Within r2SCAN meta-GGA, an O vacancy holding one H (charge 0; as H on metal; the missing O was bonded to 2 In and 2 Zn; nearest metals Zn at 1.7 Å, Zn at 1.7 Å, In at 2.7 Å, Ga at 3.0 Å and In at 3.2 Å) in non-crystalline InGaZnO4 formed by cooling at 270 kelvin per picosecond (remark: not checked against measurements; a learned potential made the glass; the structure isn't a minimum in HSE06; it may ionize in a larger cell; this form is never the stable one in HSE06) is found to have an rms EPR linewidth ΔB_rms (whole pattern, In, Ga and H hyperfine structure) of 584.8 mT, an rms width of the whole ESR spectrum from In, Ga and H hyperfine coupling with the dominant nucleus omitted of 17.4 mT and a spin participation number divided by the number of atoms in the cell (N ≈ 170) of 0.035. Within RPBE//r²SCAN+rVV10, the reaction O-AlMeCl* + H2O + H2O → O-AlCl(OH)* + CH4 + H2O (co-reactant's ligand exchange; following O-H* + AlMe2Cl → O-AlMeCl* + CH4; the grafted Al is bonded to one O and one OH of the surface) on α-cristobalite SiO2(101) with 4.9 Q3 silanols (single Si-OH) per nm² (A = 1.63 nm² per surface cell) (remark: r2SCAN+rVV10 missed its lab check on barriers) is found to have an activation energy with respect to the adsorbed reactant of 1.11 eV, a transition state energy with respect to the isolated reactants of 0.00 eV, an activation energy of the reverse reaction starting from the adsorbed products of 1.84 eV and an overall kinetic barrier for reaction and desorption (largest cumulative climb between any state and a later one) of 1.21 eV. Within HSE06 hybrid DFT, C on Si's site next to Zn on Si's site in diamond cubic Si (Fd-3m) (net spin 1 μB at charge -1 and 0 μB at charge -2) (remark: such energies were too low in their lab check) is found to have a classical (Franck-Condon) emission energy for radiative electron capture at charge -1 of 0.30 eV, an E_abs for electron photoemission to the conduction band from q = -2 (vertical) of 0.62 eV, a vertical luminescence energy for valence-band hole capture, initial defect charge -2 of 0.52 eV and an optical ionization energy (vertical) for hole detrapping from charge -1 of 0.84 eV. Within RPBE//rev-vdW-DF2, Al(CH3)F2/Mo(321) (remark: the same calculation in rev-vdW-DF2 missed its lab check) is found to have an adsorbate binding energy (negative = attractive) of -1.57 eV and an E_f (vs. Al(s), CH4(g), HF(g), H2(g)) of -3.45 eV. Within rev-vdW-DF2, the reaction cyclo[C(CHC)CHCCHCHCH]* → cyclo[C(CHC)CCCHCHCH]* + H* on Ru(10-11) is found to have a transition-state C–H bond length for the bond being broken of 1.53 Å, a modulus of the imaginary harmonic frequency of the transition structure on a rigid slab of 863 cm^-1, a net adsorbate charge at the transition state from Bader analysis of -1.24 e and a ΔE_ZPE‡ for the forward reaction of -0.11 eV. Within transition-state theory on ωB97M-V//r²SCAN+rVV10, the reaction OH* + HCOOH → O2CH* + H2O on amorphous HfO2 with 6.7 OH/nm² (1.19 nm² periodic slab, gas held at 10 Pa) (remark: not checked against measurements; an upper limit; one patch of a glass that a learned potential made) is found to have an activation energy from the local Arrhenius slope for gaseous product desorption at 250 °C of 1.07 eV and a lg(k_des/s⁻¹) for gaseous product desorption, T = 250 °C of 6.7. A Hf atom (bonded to 4 I, and to 3 O of the surface) of intact adsorbed HfI4 on hydroxylated α-Al2O3(0001) termination with 15.3 μ-OH/nm² (adsorbed at an areal density of 0.73/nm²) was studied in r²SCAN ΔSCF on r²SCAN+rVV10 geometries (remark: its lab check passed, but had no case like this; its calibration, in a metal, may not carry over; less sure for a transition metal in a compound), where its Hf 4f7/2 XPS peak position on a binding-energy scale zeroed at the adsorbate-free surface's vacuum level and calibrated with one measured line equals 21.23 eV. The reaction O-H* + Mo(NtBu)2(NMe2)2 → O-Mo(NtBu)(NHtBu)(NMe2)2* (Mo(NtBu)2(NMe2)2 = bis(tert-butylimido)bis(dimethylamido)molybdenum) on β-Si3N4(0001) surface with OH and NH densities of 6.0 and 6.0 nm⁻², respectively (A = 1.50 nm² per cell) was studied in ωB97M-V//r²SCAN+rVV10 (remark: not checked against measurements; the slab has a lower form), where its reaction energy with the products still adsorbed, referenced to the separated reactants equals -1.25 eV.